Relaxed structures from a DFT study of interstitial Mg in InAlP2 (P-4m2)

They can include metastable forms and reference structures, such as a clean host or a free molecule. Learned potentials proposed many of the starting structures, and made any amorphous part.

A periodic cell (Al12In12MgP24, charge +2), relaxed in r2SCAN:
49
Lattice="-4.0164 -8.0328 -5.6938 4.0164 -8.0328 5.6938 -8.0328 4.0164 5.6938" pbc="T T T"
Mg -4.019 -8.047 -2.868
Al -6.111 -5.964 -2.867
P -2.017 -12.092 -1.567
P -6.029 -4.015 -1.551
P -2.021 -4.009 -1.566
P -6.065 -8.05 -1.547
P -1.968 -8.047 -1.541
In -8.032 -4.021 -0.006
In -4.023 -4.036 -0.015
In -4.017 -8.046 0.137
P -0.005 -14.037 1.507
P -0.011 -10.075 1.542
P -7.999 -6.034 1.53
P -0.004 -6.021 1.543
P -0.003 -2.063 1.506
P -8.003 -2.011 1.523
P -4.038 -2.028 1.516
P -4.012 -10.095 1.556
P -4.01 -6.003 1.567
Al -6.022 -10.058 2.83
Al -2.01 -10.055 2.846
Al -9.965 -6.111 2.827
Al -2.003 -6.048 2.846
Al -2.09 -2.107 2.831
Al -6.016 -2.032 2.834
Al -9.962 -1.95 2.82
Al -6.013 -6.043 2.852
P -5.986 -12.07 4.1
P -6 -8.057 4.116
P -2.005 -8.052 4.117
P 1.965 -8.056 4.086
P -2.013 -4.057 4.14
P -6.023 -4.033 4.126
P -6.002 -0.01 4.103
In -8.017 -7.976 5.606
In -8.021 -0.092 5.602
In -0.01 -8.056 5.669
In -3.997 -8.037 5.673
In -7.947 -4.032 5.748
In -4.019 -4.043 5.681
In -0.006 -4.035 5.674
In -4.09 -0.031 5.745
P -4.02 -6.043 7.225
P -0.025 -6.047 7.202
P -4.011 -2.043 7.238
Al -6.02 -6.045 8.501
Al -2.015 -6.037 8.502
Al -6.019 -2.031 8.511
In -4.021 -4.034 11.21

A periodic cell (Al12In12MgP24), relaxed in r2SCAN:
49
Lattice="-4.0164 -8.0328 -5.6938 4.0164 -8.0328 5.6938 -8.0328 4.0164 5.6938" pbc="T T T"
Al -5.931 -6.09 -2.878
Al -2.002 -10.181 -2.689
Al -1.992 -5.893 -2.705
P -5.674 -4.031 -1.715
P -2.012 -8.036 -1.591
P -2.036 -12.197 -1.5
P -6.002 -8.031 -1.502
P -1.931 -3.866 -1.52
In -7.673 -4.015 -0.258
In -0.002 -12.128 0.01
In -8.02 -8.028 0.044
In -3.984 -8.046 0.033
In -3.882 -3.992 0.069
Mg -10.035 -4.023 1.27
P 0.086 -14.172 1.516
P -0.026 -10.05 1.455
P -0.059 -5.99 1.49
P -4.018 -10.067 1.589
P -8.084 -5.959 1.559
P -4.021 -6.02 1.562
P -8.07 -2.074 1.556
P -4.005 -1.994 1.597
P 0.056 -1.931 1.586
Al -1.969 -10.014 2.809
Al 1.949 -10.011 2.776
Al -6.051 -6.011 2.845
Al 1.931 -6.038 2.777
Al -6.031 -10.063 2.897
Al -2.022 -6.028 2.862
Al -6.041 -2.021 2.858
Al -1.976 -1.987 2.882
P 1.67 -8.022 4.009
P -6.061 -8.027 4.13
P -6.013 -4.016 4.14
P -1.994 -4.015 4.145
P -2.083 -8.04 4.157
P -5.99 -0.013 4.151
P -6.015 -12.057 4.268
In 3.686 -8.098 5.418
In -4.087 -8.042 5.725
In -8.032 -3.992 5.654
In -4.006 -4.015 5.695
In -0.025 -4.046 5.74
In -7.957 0.083 5.717
In -0.146 -8.016 5.772
P -4.013 -6.01 7.274
P 0.013 -6.019 7.321
P -4.026 -2.025 7.28
Al -2.008 -6.014 8.605

A periodic cell (Al12In12MgP24, charge +1, atomic moments summing to 0.3 μB), relaxed in r2SCAN:
49
Lattice="-4.0164 -8.0328 -5.6938 4.0164 -8.0328 5.6938 -8.0328 4.0164 5.6938" pbc="T T T"
Al -5.966 -6.087 -2.875
Al -2.005 -10.18 -2.692
Al -1.984 -5.895 -2.703
P -5.778 -4.027 -1.685
P -2.01 -8.035 -1.573
P -2.028 -12.175 -1.493
P -6.013 -8.034 -1.521
P -1.952 -3.893 -1.512
In -7.72 -4.027 -0.196
In -8.029 -8.039 0.022
In -4.009 -8.044 0.025
In -3.926 -3.998 0.058
Mg -10.035 -4.022 1.312
P 0.076 -14.14 1.532
P -0.015 -10.046 1.481
P -0.046 -6.004 1.513
P -8.062 -2.061 1.543
P -4.022 -10.059 1.576
P -8.078 -5.979 1.556
P -4.025 -6.023 1.554
P -4.009 -1.994 1.58
P 0.045 -1.946 1.571
Al -1.984 -10.009 2.805
Al -6.039 -6.01 2.849
Al 1.957 -6.031 2.784
Al -6.031 -10.047 2.881
Al -2.026 -6.023 2.857
Al -6.03 -2.024 2.855
Al -1.993 -1.994 2.874
P 1.767 -8.03 4.032
P -6.049 -8.024 4.13
P -2.062 -8.037 4.145
P -6.012 -4.016 4.138
P -1.998 -4.015 4.139
P -6.005 -0.017 4.145
P -6.016 -12.055 4.241
In 3.73 -8.065 5.479
In -8.018 -8.081 5.701
In -4.063 -8.029 5.706
In -0.114 -8.023 5.745
In -8.016 -3.998 5.665
In -4.005 -4.013 5.69
In -0.032 -4.038 5.733
In -7.968 0.045 5.718
P -4.005 -6.013 7.261
P 0.008 -6.024 7.295
P -4.021 -2.019 7.268
Al -6.057 -6.01 8.471
Al -2.004 -6.029 8.587

A periodic cell (Al12In12MgP24, charge +2), relaxed in r2SCAN:
49
Lattice="-4.0164 -8.0328 -5.6938 4.0164 -8.0328 5.6938 -8.0328 4.0164 5.6938" pbc="T T T"
Al -2.018 -10.043 -2.849
Al -6.042 -6.056 -2.838
Al -2.007 -6.05 -2.722
P -2.056 -12.059 -1.581
P -6.008 -8.053 -1.56
P -5.95 -4.043 -1.575
P -2.006 -8.072 -1.518
P -1.997 -4.028 -1.514
In -0.131 -11.948 0.001
In -4.024 -8.044 0.008
In -0.001 -8.036 0.023
In -7.88 -4.163 0.011
In 0.015 -4.059 0.021
In -3.992 -4.047 0.044
In -0.118 -0.143 -0.006
P 0.02 -14.081 1.532
P -3.995 -10.06 1.536
P -8.038 -2.031 1.548
P -0.008 -10.026 1.589
P -8.024 -6.104 1.584
P -4.013 -6.06 1.575
P 0.003 -6.045 1.567
P -0.013 -2.065 1.578
P -4.021 -2.025 1.554
Al -6.02 -10.058 2.739
Al -2.002 -6.027 2.85
Al -2.022 -10.05 2.863
Al 1.999 -10.078 2.865
Al -6.011 -6.022 2.851
Al -5.989 -2.026 2.875
Al -2.025 -2.032 2.86
P 1.965 -8.052 4.12
P -1.974 -8.039 4.133
P -2.022 -4.033 4.144
P -6.03 -0.017 4.147
P -6.004 -12.048 4.178
P -6.019 -8.068 4.183
P -6.044 -4.034 4.154
Mg -6.013 -10.059 5.712
In -0.002 -8.049 5.719
In -3.89 -7.922 5.723
In -4.021 -4.02 5.68
In -0.028 -4.03 5.684
In -4.003 -0.036 5.666
P 0.008 -6.025 7.244
P -4.031 -2.022 7.231
P -4.011 -5.98 7.295
Al -1.983 -6.061 8.542
Al -6.024 -2.023 8.534

A periodic cell (Al12In12MgP24, charge +2), relaxed in r2SCAN with forces of up to 0.13 eV/Å left:
49
Lattice="-4.0164 -8.0328 -5.6938 4.0164 -8.0328 5.6938 -8.0328 4.0164 5.6938" pbc="T T T"
Al -6.013 -5.995 -2.832
P -6.046 -8.011 -1.565
P -1.974 -12.011 -1.509
P -1.969 -8.029 -1.498
P -6 -4.024 -1.503
P -2.003 -4 -1.526
Mg -1.98 -10.013 0.01
In -8.036 -8.012 0.002
In -4.119 -7.893 0.015
In -8.022 -3.994 0.017
In -3.991 -3.983 0.036
P -3.973 -10.029 1.544
P -7.992 -6.009 1.547
P 0.005 -1.99 1.549
P 0.029 -14.105 1.602
P 0.01 -10.048 1.572
P -4.006 -5.972 1.605
P 0.022 -5.953 1.615
P -8.01 -2.009 1.583
P -3.994 -1.993 1.58
Al -10.016 -6.003 2.747
Al -6.022 -10.04 2.865
Al -6.021 -6.001 2.878
Al -1.998 -6.027 2.879
Al -10.003 -1.968 2.864
Al -5.999 -1.981 2.863
Al -1.987 -1.99 2.854
Al -1.992 -10.036 2.989
P -5.989 -12.036 4.145
P -5.941 -8.028 4.132
P -2.027 -4.001 4.135
P -1.981 -8.009 4.194
P 2.021 -8.014 4.162
P -5.972 -3.991 4.151
P -6.017 0.013 4.158
In -8 -12.049 5.68
In -7.875 -8.151 5.716
In -3.979 -8.028 5.745
In 0.033 -8.036 5.728
In -0.094 -4.124 5.705
In -3.995 -3.998 5.73
In -8.013 0.027 5.694
In -7.88 -3.894 5.754
P -4.002 -6.008 7.259
P 0.008 -6.045 7.289
P -3.992 -1.974 7.257
Al -5.965 -6.012 8.586
Al -2.008 -6.019 8.568
Al -5.984 -2.011 8.555

A periodic cell (Al12In12MgP24), relaxed in r2SCAN with forces of up to 0.33 eV/Å left:
49
Lattice="-4.0164 -8.0328 -5.6938 4.0164 -8.0328 5.6938 -8.0328 4.0164 5.6938" pbc="T T T"
Al -2.049 -10.065 -2.895
Al -6.038 -5.97 -2.931
P -2.007 -12.114 -1.686
P -2.001 -8.056 -1.574
P -6.05 -8.011 -1.648
P -6.068 -3.958 -1.589
P -2.022 -4.016 -1.573
In -4.061 -8.051 -0.106
In -4.062 -4.044 -0.068
In -0.001 -12.055 0.006
In -0.005 -8.042 0.011
In -8.048 -4.018 -0.014
In -0.014 -4.015 -0.014
In -2.87 -11.869 0.901
P -4.16 -6.051 1.443
P 0.036 -14.079 1.54
P -8.069 -6.037 1.524
P -8.021 -2.005 1.526
P -0.03 -1.998 1.507
P -0.018 -10.018 1.569
P -0.05 -6.014 1.565
P -4.03 -2.141 1.604
P -4.067 -9.808 1.666
Al -2.206 -5.936 2.708
Al -6.087 -6.028 2.834
Al -10.019 -2.023 2.829
Al -6.059 -10.006 2.865
Al 1.981 -10.01 2.853
Al -2.013 -9.89 2.899
Al -6.057 -2.03 2.864
Al -1.99 -2.039 2.85
P -6.03 -12.048 4.1
P 1.967 -7.976 4.146
P -6.034 -4.033 4.15
P -1.97 -4.04 4.102
P -6.04 -0.012 4.129
P -6.038 -8.01 4.159
P -1.961 -7.871 4.174
Mg -0.086 -5.621 4.546
In -3.962 -4.067 5.631
In -4 0.011 5.641
In -8.021 -12.037 5.664
In -4.015 -8.006 5.695
In 0.007 -8.236 5.81
P -3.958 -2.03 7.146
P -0.068 -6.098 7.192
P -4.058 -6.011 7.251
Al -5.935 -2.015 8.384
Al -2.056 -6.045 8.512

A periodic cell (Al12In12MgP24), relaxed in r2SCAN:
49
Lattice="-4.0164 -8.0328 -5.6938 4.0164 -8.0328 5.6938 -8.0328 4.0164 5.6938" pbc="T T T"
Al -6.073 -6.053 -2.867
P -1.834 -8.038 -1.725
P -2.032 -12.055 -1.582
P -6.089 -8.059 -1.585
P -6.073 -4.033 -1.593
P -2.086 -4.023 -1.61
In -3.766 -8.062 -0.231
In -8.08 -4.049 -0.053
In -0.096 -4.019 -0.051
In -0.047 -12.053 0.002
In -4.069 -4.022 -0.036
In -6.179 -8.039 1.19
P -8.085 -2.019 1.441
P -0.048 -14.082 1.526
P -4.024 -10.059 1.519
P -0.035 -10.03 1.522
P -4.019 -6.051 1.499
P -8.075 -6.043 1.484
P -0.036 -6.009 1.523
P -4.06 -2.023 1.521
P -0.046 -2.027 1.524
Al -2.031 -10.051 2.824
Al 1.967 -10.036 2.811
Al -10.055 -6.067 2.765
Al -2.027 -6.021 2.822
Al 1.959 -6.043 2.833
Al -10.057 -1.981 2.75
Al -6.104 -1.997 2.753
Al -2.049 -2.02 2.827
Al -6.077 -10.128 2.919
Al -6.06 -5.934 2.907
P -6.248 -0.004 3.967
P -6.082 -12.136 4.126
P -2.035 -8.033 4.103
P 1.96 -8.045 4.121
P -2.022 -4.023 4.122
P -6.015 -3.932 4.118
P -6.062 -8.023 4.177
Mg -4.408 -0.015 5.47
In -0.04 -8.052 5.669
In 3.961 -8.057 5.675
In -4.027 -8.005 5.664
In -7.989 -4 5.691
In -4.018 -3.961 5.668
In -0.008 -4.044 5.673
P -4.089 -5.983 7.171
P -0.05 -6.048 7.22
P -4.094 -1.979 7.222
Al -2.099 -6.039 8.453

A periodic cell (Al24In24MgP48, charge +2), relaxed in r2SCAN:
97
Lattice="0 8.0328 11.3876 8.0328 -12.0491 0 8.0328 12.0491 0" pbc="T T T"
In 8.032 -4.005 0.003
In 4.03 0.001 0.001
In 8.032 -0.001 0.001
In 12.032 0.001 0.002
In 8.032 4.007 0.001
P 8.03 -9.993 1.516
P 4.043 -2.014 1.535
P 12.019 -2.014 1.535
P 4.045 2.017 1.532
P 8.03 2.004 1.548
P 12.016 2.017 1.534
P 4.015 6.023 1.549
P 12.046 6.023 1.549
P 8.031 10 1.52
P 8.031 -6.024 1.55
P 8.031 -2.003 1.553
P 8.031 6.02 1.553
Al 6.017 -6.012 2.838
Al 10.042 -6.012 2.839
Al 2.09 2.095 2.842
Al 13.968 2.095 2.844
Al 6.017 6.012 2.841
Al 10.042 6.012 2.841
Al 5.936 9.959 2.847
Al 10.123 9.96 2.847
Mg 8.031 12.054 2.842
Al 6.035 -2.017 2.852
Al 10.025 -2.016 2.853
Al 6.037 2.018 2.851
Al 10.022 2.017 2.852
P 6.026 -4.019 4.141
P 10.037 -4.019 4.142
P 6.028 0.001 4.129
P 10.036 0.001 4.13
P 6.031 4.018 4.141
P 10.033 4.017 4.14
P 2.051 0.004 4.171
P 14.011 0.004 4.172
P 2.016 4.045 4.156
P 14.048 4.046 4.157
P 6.019 8.006 4.156
P 10.046 8.006 4.155
In 8.032 -8.015 5.689
In 8.032 -4.013 5.691
In 8.031 0.004 5.692
In 4.036 4.027 5.694
In 8.032 4.012 5.697
In 12.027 4.026 5.693
In 4 8.026 5.696
In 8.032 8.016 5.696
In 12.064 8.025 5.696
In 4.115 0.003 5.762
In 11.948 0.003 5.762
In 8.032 12.055 5.856
P 8.03 -6.02 7.241
P 8.03 -2.005 7.236
P 4.017 2.024 7.244
P 8.031 2.003 7.242
P 12.043 2.024 7.245
P 4.024 6.025 7.241
P 8.03 6.018 7.244
P 12.039 6.024 7.242
P 4.02 10.031 7.248
P 12.041 10.03 7.248
P 8.03 10.001 7.273
P 8.031 14.108 7.276
Al 6.024 -2.002 8.525
Al 10.034 -2.002 8.525
Al 6.028 2.022 8.539
Al 10.031 2.022 8.539
Al 2.012 6.015 8.516
Al 6.026 6.023 8.542
Al 10.033 6.022 8.541
Al 14.047 6.015 8.517
Al 6.014 10.039 8.561
Al 10.044 10.039 8.561
Al 6.006 14.059 8.55
Al 10.053 14.059 8.55
P 6.005 0.001 9.818
P 10.058 0.001 9.818
P 2.026 4.023 9.831
P 6.031 4.018 9.838
P 10.034 4.018 9.839
P 14.039 4.023 9.831
P 2.052 8.029 9.803
P 6.026 8.029 9.838
P 10.038 8.028 9.837
P 14.013 8.029 9.805
P 6.027 12.054 9.835
P 10.037 12.054 9.835
In 8.032 -4.013 11.222
In 8.031 0.099 11.303
In 8.032 15.97 11.315
In 4.032 4.002 11.384
In 12.033 4.002 11.384
In 4.022 12.066 11.379
In 12.04 12.065 11.38

A periodic cell (Al24In24MgP48), relaxed in r2SCAN:
97
Lattice="0 8.0328 11.3876 8.0328 -12.0491 0 8.0328 12.0491 0" pbc="T T T"
In 12.031 -3.994 0.012
In 0.007 0 0.011
In 8.065 -0.018 0.006
In 12.055 0 0.002
In 4.019 4.04 0.013
In 8.071 8.051 0.017
P 8.034 -10.032 1.544
P 8.037 -6.033 1.535
P 4.045 -2.045 1.509
P 8.018 -2.047 1.511
P 4.039 2.012 1.513
P 8.019 2.026 1.497
P 12.059 2.01 1.542
P 8.048 6.038 1.546
P 12.062 6.012 1.538
P 12.06 -2.001 1.558
P 4.018 6.045 1.551
P 8.042 10.045 1.563
Al 6.034 -6.032 2.837
Al 10.041 -6.01 2.834
Al 6.032 -2.027 2.829
Al 10.015 -2.035 2.794
Al 6.033 2.017 2.823
Al 10.015 2.024 2.786
Al 2.036 2.052 2.778
Al 6.032 6.035 2.837
Al 10.056 6.023 2.835
Al 10.08 9.995 2.787
Al 14.064 1.998 2.851
Al 6.035 10.052 2.863
P 2.205 0.004 3.979
P 9.892 -0.005 3.969
P 6.035 -4.025 4.135
P 10.049 -4.014 4.134
P 6.041 -0.005 4.102
P 2.022 4.023 4.115
P 6.036 4.021 4.123
P 10.05 4.012 4.117
P 14.068 4.014 4.138
P 6.035 8.033 4.146
P 10.059 8.029 4.131
P 14.045 0.003 4.156
Mg 11.687 -0.003 5.518
In 8.328 12.038 5.518
In 8.046 -4.007 5.685
In 4.084 -0.004 5.685
In 8.029 -0.005 5.663
In 0.021 4.035 5.675
In 4.027 4.014 5.67
In 8.047 4.003 5.673
In 12.05 4.022 5.68
In 4.018 8.032 5.694
In 8.053 8.015 5.686
In 12.065 8.032 5.686
In 5.89 12.057 6.921
P 8.034 -6.017 7.234
P 8.035 -2.001 7.231
P 4.029 2.001 7.216
P 8.043 1.995 7.221
P 12.017 2.026 7.228
P 4.023 6.01 7.227
P 8.039 6.006 7.229
P 12.058 6.028 7.235
P 3.978 10.031 7.24
P 8.072 10.029 7.227
P 12.066 10.044 7.231
P 8.072 14.069 7.215
Al 6.037 -2.001 8.534
Al 10.033 -2.018 8.546
Al 6.035 1.985 8.51
Al 10.041 2.017 8.534
Al 2.013 6.022 8.525
Al 6.029 5.984 8.518
Al 10.046 6.018 8.529
Al 14.062 6.066 8.532
Al 10.066 10.034 8.535
Al 10.065 14.064 8.527
Al 6.015 9.934 8.623
Al 6.018 14.184 8.62
P 6.031 -0.001 9.826
P 10.054 0.005 9.828
P 2.019 4.015 9.826
P 6.035 3.978 9.797
P 10.043 4.018 9.832
P 1.998 8.021 9.831
P 10.056 8.026 9.825
P 14.065 8.055 9.84
P 10.047 12.053 9.819
P 14.074 4.108 9.889
P 6.038 7.946 9.873
P 6.022 12.065 9.863
In 8.045 -0.002 11.373
In 4.041 3.985 11.356
In 8.026 3.995 11.358
In 3.998 8.016 11.383
In 12.056 12.041 11.376
In 8.041 12.076 11.38

A periodic cell (Al24In24MgP48, charge +1, atomic moments summing to 0.3 μB), relaxed in r2SCAN with forces of up to 0.11 eV/Å left:
97
Lattice="0 8.0328 11.3876 8.0328 -12.0491 0 8.0328 12.0491 0" pbc="T T T"
In 4.018 -4.018 0.01
In 12.051 -4.033 0.001
In 11.99 -0.011 0.022
In 4.016 3.998 0.004
Mg 2.04 0 1.333
P 8.081 -10.089 1.536
P 8.033 -6.043 1.544
P 8.02 -2.017 1.538
P 8.019 1.995 1.534
P 12.064 2.003 1.544
P 8.03 6.02 1.541
P 12.056 6.019 1.548
P 8.078 10.078 1.54
P 3.968 -1.979 1.555
P 12.06 -2.024 1.551
P 3.968 1.96 1.551
P 4.019 6.006 1.551
Al 6.029 -6.037 2.844
Al 10.041 -5.99 2.834
Al 6.014 -2.005 2.843
Al 10.037 -2.013 2.841
Al 6.013 1.986 2.842
Al 10.038 1.98 2.826
Al 14.073 1.986 2.845
Al 6.026 6.012 2.845
Al 10.042 5.968 2.823
Al 6.038 10.044 2.85
Al 2.017 2.171 2.973
Al 10.049 9.874 2.975
P 6.026 -4.02 4.127
P 10.044 -4.006 4.141
P 2.01 0.003 4.087
P 6.039 -0.01 4.14
P 10.046 -0.013 4.133
P 14.065 -0.008 4.145
P 6.015 3.996 4.13
P 10.047 3.971 4.11
P 14.079 3.999 4.13
P 6.034 8.028 4.131
P 2 4.124 4.232
P 10.033 7.906 4.215
In 8.033 -4.014 5.687
In 4.023 0.011 5.666
In 8.05 -0.014 5.698
In 12.047 -0.01 5.694
In 4.05 4.03 5.735
In 8.046 3.968 5.657
In 12.051 3.977 5.658
In 16.035 4.038 5.75
In 4.025 8.033 5.688
In 8.001 7.999 5.731
In 12.085 8.005 5.711
In 8.049 12.064 5.684
P 4.016 1.996 7.238
P 8.032 1.992 7.243
P 12.056 1.997 7.241
P 8.051 5.96 7.215
P 12.043 5.974 7.214
P 4.009 10.03 7.246
P 8.056 10.052 7.207
P 12.039 10.052 7.199
P 8.04 -5.996 7.275
P 8.049 -2.023 7.255
P 4.013 6.042 7.265
P 8.032 14.053 7.25
Al 6.007 -1.967 8.484
Al 6.026 1.994 8.539
Al 10.044 2.001 8.53
Al 6.056 5.957 8.484
Al 10.047 5.992 8.525
Al 14.035 5.97 8.502
Al 10.047 10.043 8.521
Al 6.052 10.088 8.47
Al 6.025 14.046 8.544
Al 10.044 14.045 8.536
Al 10.049 -2.024 8.571
Al 2.015 6.028 8.582
P 6.246 8.028 9.64
P 13.88 8.028 9.709
P 6.032 -0.012 9.841
P 10.052 -0.006 9.831
P 2.023 4.004 9.835
P 6.024 4.001 9.841
P 10.046 3.999 9.834
P 14.066 4.005 9.845
P 10.055 8.02 9.793
P 6.025 12.036 9.837
P 10.048 12.038 9.828
P 2.038 8.029 9.955
In 4.377 8.021 11.232
In 15.797 8.028 11.217
In 8.052 -0.011 11.38
In 8.039 4.002 11.384
In 8.098 8.022 11.385
In 8.04 12.04 11.379
In 12.052 12.045 11.383
In 8.056 16.062 11.386

A periodic cell (Al12In12MgP24), relaxed in r2SCAN with forces of up to 0.13 eV/Å left:
49
Lattice="-4.0164 -8.0328 -5.6938 4.0164 -8.0328 5.6938 -8.0328 4.0164 5.6938" pbc="T T T"
In -4.009 -8.07 -5.607
Al -2.026 -10.1 -2.795
Al -2.009 -6.071 -2.791
Mg -6.008 -6.411 -2.498
P -2.034 -12.114 -1.509
P -2.026 -8.093 -1.499
P -2.003 -4.059 -1.506
P -6.031 -4.02 -1.448
P -6.052 -8.457 -1.281
In -3.998 -4.041 0.045
In -3.998 -8.161 0.1
In -0.012 -8.084 0.051
In -8.051 -4.051 0.077
In -0.001 -4.066 0.051
P -4.045 -6.089 1.548
P 0.027 -14.063 1.587
P -4.01 -10.163 1.648
P 0.032 -10.104 1.6
P -8.046 -6.085 1.607
P -0.02 -6.079 1.599
P -8.032 -2.052 1.628
P -0.024 -2.069 1.613
P -4.036 -2.043 1.596
Al -2.061 -12.344 1.657
Al -2.05 -6.131 2.845
Al -6.032 -10.122 2.899
Al 2.019 -10.075 2.917
Al -6.021 -6.064 2.862
Al 1.966 -6.11 2.932
Al -2.048 -2.163 2.882
Al -6.027 -2.048 2.906
Al -1.977 -10.048 2.951
P -5.921 -8.081 4.119
P -2.182 -4.159 4.115
P -6.034 -12.113 4.21
P -1.993 -8.056 4.201
P 2.01 -8.092 4.24
P -6.059 -4.07 4.172
P -6.023 -0.044 4.199
In -7.9 -8.055 5.624
In -0.193 -4.028 5.575
In -3.981 -8.086 5.768
In 0.006 -8.052 5.768
In -4.104 -4.082 5.775
In -4.076 -0.115 5.826
P -4.023 -6.084 7.313
P -0.02 -6.007 7.273
P -4.065 -2.108 7.362
Al -2.011 -6.068 8.589

A periodic cell (Al12In12MgP24), relaxed in r2SCAN:
49
Lattice="-4.0164 -8.0328 -5.6938 4.0164 -8.0328 5.6938 -8.0328 4.0164 5.6938" pbc="T T T"
Al -5.845 -6.071 -3.031
P -1.974 -12.094 -1.594
P -1.979 -8.066 -1.592
P -6.072 -8.02 -1.585
P -6.067 -4.111 -1.59
P -2.01 -4.023 -1.518
Mg -7.978 -6.045 -1.304
In -4.015 -8.064 -0.058
In -4.041 -4.047 -0.013
In -7.966 -3.727 0.262
P -8.009 -6.055 1.424
P 0.184 -14.103 1.453
P -4.023 -10.084 1.494
P -0.028 -10.091 1.533
P -4.002 -6.069 1.512
P 0.029 -6.062 1.523
P -4.011 -2.047 1.551
P 0.021 -2.034 1.557
P -7.97 -1.724 1.689
Al -2.038 -10.107 2.81
Al 1.949 -10.076 2.847
Al -9.997 -6.06 2.798
Al -6.024 -6.057 2.769
Al -1.989 -6.069 2.8
Al -2.003 -2.03 2.827
Al -5.967 -10.162 2.855
Al 1.988 -6.113 2.883
Al -9.984 -1.993 2.89
Al -5.95 -1.961 2.896
P -6.032 -8.083 4.041
P -5.89 -12.165 4.146
P -1.997 -8.082 4.101
P -1.997 -4.063 4.103
P -6.052 -4.044 4.071
P 2.01 -8.095 4.18
P -5.919 0.045 4.178
In -7.99 -8.05 5.642
In -4.037 -7.998 5.585
In -4.038 -4.116 5.587
In -7.954 3.932 5.638
In -0.014 -8.078 5.703
In -8.023 -4.063 5.681
In 0.017 -4.074 5.655
In -7.995 -0.016 5.684
In -3.975 -0.344 5.954
P -4.143 -6.059 7.183
P 0.024 -6.061 7.259
P -4.007 -2.35 7.381
Al -2.122 -6.069 8.387

A periodic cell (Al12In12MgP24, charge +2), relaxed in HSE06:
49
Lattice="-4.0164 -8.0328 -5.6938 4.0164 -8.0328 5.6938 -8.0328 4.0164 5.6938" pbc="T T T"
Mg -4.016 -8.049 -2.868
Al -6.107 -5.969 -2.866
P -2.024 -12.097 -1.563
P -6.029 -4.016 -1.551
P -2.027 -4.006 -1.564
P -6.068 -8.053 -1.538
P -1.959 -8.047 -1.535
In -8.033 -4.02 -0.01
In -4.026 -4.039 -0.016
In -4.014 -8.049 0.131
P -0.004 -14.033 1.496
P -0.01 -10.082 1.542
P -8 -6.023 1.529
P -0.007 -6.016 1.54
P 0.004 -2.068 1.497
P -8.011 -2.015 1.517
P -4.038 -2.029 1.512
P -4.014 -10.093 1.555
P -4.013 -6.008 1.56
Al -6.025 -10.057 2.831
Al -2.011 -10.052 2.847
Al -9.965 -6.112 2.832
Al -2.007 -6.048 2.848
Al -2.084 -2.104 2.826
Al -9.967 -1.951 2.823
Al -6.022 -2.031 2.83
Al -6.014 -6.043 2.855
P -5.987 -12.07 4.104
P -5.993 -8.058 4.123
P -2.003 -8.05 4.125
P 1.963 -8.052 4.095
P -2.016 -4.053 4.142
P -6.031 -4.03 4.128
P -5.994 -0.012 4.107
In -8.016 -7.976 5.601
In -8.019 -0.09 5.597
In -0.01 -8.053 5.674
In -3.995 -8.037 5.676
In -4.024 -4.051 5.678
In -0.011 -4.029 5.673
In -7.946 -4.033 5.755
In -4.087 -0.026 5.75
P -4.015 -6.045 7.221
P -0.021 -6.04 7.198
P -4.008 -2.052 7.225
Al -6.016 -6.04 8.5
Al -2.012 -6.039 8.505
Al -6.017 -2.033 8.505
In -4.021 -4.035 11.214

A periodic cell (Al12In12MgP24, charge +1, net moment 1 μB), relaxed in HSE06:
49
Lattice="-4.0164 -8.0328 -5.6938 4.0164 -8.0328 5.6938 -8.0328 4.0164 5.6938" pbc="T T T"
Al -5.969 -6.093 -2.877
Al -2.002 -10.186 -2.692
Al -1.985 -5.891 -2.698
P -5.781 -4.03 -1.686
P -2.011 -8.037 -1.57
P -2.029 -12.179 -1.484
P -6.016 -8.036 -1.51
P -1.957 -3.888 -1.502
In -7.724 -4.024 -0.194
In -8.035 -8.041 0.023
In -4.009 -8.043 0.023
In -3.934 -4.003 0.06
Mg -10.036 -4.021 1.325
P 0.075 -14.137 1.529
P -0.014 -10.047 1.48
P -8.08 -5.977 1.542
P -0.042 -6.007 1.512
P -8.064 -2.064 1.539
P -4.025 -10.056 1.569
P -4.026 -6.029 1.553
P -4.01 -1.996 1.577
P 0.048 -1.945 1.563
Al -1.986 -10.007 2.804
Al -6.043 -6.007 2.845
Al -6.027 -10.046 2.885
Al -2.024 -6.021 2.855
Al -6.031 -2.025 2.854
Al -1.992 -1.99 2.871
P 1.766 -8.029 4.036
P -6.039 -8.019 4.133
P -2.062 -8.035 4.147
P -6.013 -4.016 4.144
P -2.001 -4.01 4.14
P -6.005 -0.016 4.147
P -6.016 -12.058 4.248
In 3.732 -8.062 5.485
In -8.012 -8.078 5.698
In -4.058 -8.033 5.708
In -0.116 -8.023 5.746
In -8.019 -3.999 5.667
In -4.005 -4.013 5.689
In -0.038 -4.034 5.731
In -7.966 0.042 5.719
P -4.003 -6.015 7.25
P 0.006 -6.021 7.288
P -4.011 -2.023 7.26
Al -6.052 -6.01 8.47
Al -6.067 -2.013 8.475
Al -2.006 -6.03 8.584
